Simulation summary

ωB97X-D3(BJ) run on transition state of the gas-phase oxidative addition Ir(hfac)(CO)2 + NH3 → IrH(hfac)(NH2)(CO)2, singlet path; hfac: hexafluoroacetylacetonate finished: magnitude of the imaginary wavenumber = 1231 cm-1, Hirshfeld fragment charge (first reactant) = -0.02 e
PBEsol on HSE06 geometries run on ferroelectric orthorhombic hafnium oxide, Y-for-Hf substitution complexed with a La-for-Hf substitution, q = -1, S = 1/2, approximately C1 symmetry (remark: this charge is never the stable one; the electron may be partly the host's own) finished: net unpaired spin on all hafnium atoms combined = -0.01 electrons, net unpaired spin on all lanthanum atoms combined = 0.04 electrons, net unpaired spin on all oxygen atoms combined = 0.97 electrons, net unpaired spin on all yttrium atoms combined = 0.00 electrons
HSE06-D3(BJ)//r2SCAN+rVV10 with a ωB97M-V cluster correction run on (0001) surface of β-Si3N4 terminated by NH2 (6.0 nm⁻²) and NH (6.0 nm⁻²), etch step (*N)2(*NH)Si(CH3) + HCl(g) → (*N)2(*NH)SiCl + CH4(g) (HCl replacing CH3), cell area 1.50 nm² (remark: not checked against measurements; a proton is already shared or passed in the adsorbed state) finished: reactant adsorption energy (negative if bound) = -0.93 eV
PBE0-D3(BJ) on r2SCAN+rVV10 geometries run on densified amorphous SiO2, reaction Si-O + NH3 → Si-NH2 + H-O of one molecule with one Si-O bond, at one 1.62 Å bond picked as typical, with the attacked Si bonded to 4 O, and the leaving O to 2 Si at an angle of 137° to the bond (remark: not checked against measurements; the glass is a bond-switching model; other bonds change too) finished: ΔE(free molecule + empty glass → pre-reaction complex) = -0.04 eV
r2SCAN on HSE06 geometries run on tetragonal strontium titanate (#140), W-for-Ti substitution, charge +1, spin 1/2, about C1 symmetry, nucleus: Ti with 6 O at 1.88 to 2.02 Å, 3.92 Å from the atom with the most spin (remark: hardly checked against measurements for such a metal; much of the isotropic part may be the PAW potential's error; some of the distortion may be the host's own; the orbital term is left out, and may be large; in a test radical the isotropic part was over 25% off the all-electron value) finished: isotropic part of the ⁴⁷Ti hyperfine tensor = 2.35 MHz
TASK run on N dangling bond (backed by two Si) near the interface of SiO2 on Si3N4 (model 2), a-Si3N4 side of interface 2, d = 1.6 Å (remark: one site in one model; the glass itself may hold the carrier; the same calculation in HSE06 missed its lab check) finished: (0/-1) charge transition level above the a-Si3N4 VBM = 0.48 eV
r2SCAN on HSE06 geometries run on baddeleyite (zirconia), N-for-O substitution complexed with a Cl-for-O substitution, charge -1, spin 1/2, on the O site with 4 Zr at a mean 2.21 Å and the O site with 3 Zr at a mean 2.09 Å, about C1 symmetry, nucleus: N with 4 Zr at 2.13 to 2.24 Å, part of the defect, 4.81 Å from the atom with the most spin finished: quadrupolar coupling constant C_Q for nitrogen-14 = -0.77 MHz, Voronoi atomic spin population ρ = 0.000 electrons
r2SCAN-D4/SMD//B3LYP-D4 with no outer waters run on aqueous conversion of [Hf(C6H5O)(OH)3(H2O)2] (distorted octahedral, singlet, ligand bound by 1 phenolic O) to [Hf(C6H5O)(OH)3(H2O)] (trigonal bipyramidal, singlet, ligand bound by 1 phenolic O), balanced by liquid water; ligand, in any protonation state: phenolate (remark: not checked against measurements) finished: standard Gibbs free energy change at 25 °C = 21.2 kJ/mol
HSE06 hybrid DFT run on GaN (gallium nitride), Mn-for-Ga substitution complexed with a Ca-for-Ga substitution, global-minimum configuration found for each charge state (remark: not checked against measurements) finished: (0/-1) charge transition level above the VBM at -1.5% hydrostatic volume change = 1.432 eV, (0/-1) charge transition level above the VBM at +1.5% hydrostatic volume change = 1.341 eV, (0/-1) charge transition level above the VBM at -2% biaxial strain in the (001) plane = 1.388 eV, (0/-1) charge transition level above the VBM at +2% biaxial strain in the (001) plane = 1.180 eV, thermodynamic transition level (0/-1) relative to the valence band maximum, uniaxial stress along [100] giving -1% strain, energetically preferred orientation = 1.371 eV, thermodynamic transition level (0/-1) relative to the valence band maximum, uniaxial stress along [100] giving +1% strain, energetically preferred orientation = 1.361 eV
HSE06-D3(BJ)//r2SCAN+rVV10 with a ωB97M-V cluster correction run on Ge(110), with one F on each top Ge atom, etch step (*Ge)(*GeF)2GeF + H2O(g) → (*Ge)(*GeF)GeF(OH) + *GeHF (H2O breaking the Ge-Ge chain bond), 1.36 nm² cell (remark: not checked against measurements) finished: reactant adsorption energy (negative if bound) = -0.50 eV, reaction energy from separated reactants to product = 0.46 eV
r2SCAN+rVV10//rev-vdW-DF2 run on acac(ads) → CH3CCHC(CH3)O(ads) + O(ads) on RuAl(110) with mixed Al/Ru termination, acac: acetylacetonate (remark: the same calculation in rev-vdW-DF2 missed its lab check; the slab's lower magnetic state isn't used) finished: activation energy from the adsorbed reactant = 0.58 eV
harmonic transition-state theory on r2SCAN+rVV10//rev-vdW-DF2 run on reaction Ni(CO)4* → Ni(CO)3* + CO* on Ni/Si-terminated NiSi(111) precovered with 2.6 N(CH3)2 per nm², supercell area of 1.16 nm² (remark: the same calculation in rev-vdW-DF2 missed its lab check on clean surfaces' barriers; the layer rearranges into a higher form than its reference, and a lower one may exist; any barrier to entering the layer is left out; may be too fast, as any rise to the separated fragments isn't counted) finished: log10 of the reactive sticking coefficient at 300 °C, neglecting site blocking by the layer = -3.9